* gallium zinc oxide (amorphous, 1 Ga per 2 Zn), O atom (bonded to 2 Ga and 1 Zn; 3.37 Å from the defect) at an O vacancy holding two H (charge +2; as one H on metal and a hydroxyl; the missing O was bonded to 2 Ga and 1 Zn; nearest metals Ga at 1.9 Å, Ga at 1.9 Å, Ga at 2.9 Å, Zn at 3.0 Å and Zn at 3.3 Å): DFT-r2SCAN (remark: such values missed their lab check; a learned potential made the glass) NQCC C_Q for ¹⁷O 4.89 MHz, quadrupolar asymmetry parameter η_Q 0.81
* non-crystalline In–Ga–Zn oxide with [In]:[Ga]:[Zn] = 1:4:1, O atom (bonded to 2 Ga and 2 Zn at 1.87 to 2.20 Å), quenched structure 4, no defects: DFT-r2SCAN (remark: such values missed their lab check; a learned potential made the glass) NQCC C_Q for ¹⁷O -3.97 MHz, quadrupolar asymmetry parameter η_Q 0.16
* non-crystalline In–Ga–Zn oxide with [In]:[Ga]:[Zn] = 4:1:1, O atom (bonded to 2 In and 2 Zn; 3.41 Å from the defect) at an O vacancy with one H 4.2 Å away (charge -1; as H on metal; the missing O was bonded to 1 In and 2 Ga; the metals nearest to the vacant site are Zn at 1.7 Å, In at 1.8 Å, In at 2.3 Å, In at 2.4 Å and Ga at 3.5 Å): LAK on r2SCAN geometries (remark: such values missed their lab check; a learned potential made the glass; metals trap two of the electrons, and in HSE06 such forms are almost never as stable as charge +1) NQCC C_Q for ¹⁷O 2.49 MHz
* gallium zinc oxide (amorphous, 2 Ga per 1 Zn), O atom (neighbours Ga at 1.80 Å (which has 4 O), Ga at 1.85 Å (3 O), Zn at 1.92 Å (4 O); 2.8 Å from the defect) at an O vacancy holding one H (charge -1; as H on metal; the missing O was bonded to 3 Ga; nearest metals Ga at 1.6 Å, Ga at 1.7 Å, Ga at 2.2 Å, Zn at 3.3 Å and Ga at 3.5 Å): DFT-r2SCAN (remark: such values missed their lab check; a learned potential made the glass; metals trap two of the electrons) NQCC C_Q for ¹⁷O 4.06 MHz, quadrupolar asymmetry parameter η_Q 0.34